Calculated properties

Q: What does r²SCAN give for Mg1 O4 Sc2 (Pnma)?
A: The net magnetization is 0.0 μB/atom.

Q: What does r²SCAN give for O4 Re1 Ru1 (P2$_{1}$)?
A: The mean atomic volume is 11 Å3/atom.

Q: What does r2SCAN+rVV10 give for Cr1 O5 Ru1 (P$\bar{1}$)?
A: The theoretical density is 4.22 g/cm³, the formation energy with respect to competing phases is 119 meV per atom and the cohesion energy is 4.91 eV per atom.

Task: estimate the r²SCAN result for Mo1 O6 Tl2 (P2/c).
Answer: calculated direct band gap 1.88 eV

Task: estimate the r²SCAN result for Al8 Fe3 Ru4 (R$\bar{3}$m).
Answer: net magnetization 0.1 μB/atom

Task: estimate the r2SCAN+rVV10 result for TbInSb2 (P21/m).
Answer: mean atomic volume 27 Å3/atom

Q: What does r²SCAN give for Co1 La2 Ni1 O6 (R$\bar{3}$)?
A: The heat of formation is -2.5 eV per atom.

Task: estimate the r2SCAN+rVV10 result for Bi2 Ni1 S6 Si1 (P$\bar{1}$).
Answer: mean atomic volume 21 Å3/atom

Q: What does r²SCAN give for KClO$_{3}$ phase II (R3m)?
A: The theoretical density is 2.51 g/cm³, the formation energy with respect to competing phases is 112 meV per atom and the cohesion energy is 2.93 eV per atom.
Experiment gives KClO3 (P21/m) a density of 2.34 g/cm³ (290 K).

Task: estimate the r²SCAN result for Be8 Mg1 P6 (P2/c).
Answer: B$_{0}$ 91 GPa

Q: What does r2SCAN+U give for Ca2CrTiO6 (P21/c)?
A: The heat of formation is -3.0 eV per atom.

Q: What does r2SCAN+rVV10 give for BiCu3O4 (P21/m)?
A: The theoretical density is 7.85 g/cm³, the formation energy with respect to competing phases is 63 meV per atom and the cohesion energy is 4.16 eV per atom.

Task: estimate the r²SCAN result for BaNiAlSi2 (Imm2).
Answer: heat of formation -0.4 eV per atom

Task: estimate the PBEsol+DMFT at 600 K with a fixed double counting result for C1 Mn2 N1 (P$\bar{6}$m2) (double counting: fixed, bands: pbesol, kelvin: 600).
Answer: smaller of the magnetic-ion shares of the valence and conduction band edge states in DMFT, taken as 0 when no gap exists or a wide band sets it 0.00 % and mean persistent Mn moment (DMFT) 0.61 Bohr magnetons

Task: estimate the optB86b-vdW result for Cu2 Ge1 S6 Sb2 (C2).
Answer: net magnetization 0.0 μB/atom

Q: What does r²SCAN give for As1 Cs3 F9 In1 Mn3 (I$\bar{4}$2m)?
A: The B$_{0}$ is 65 GPa.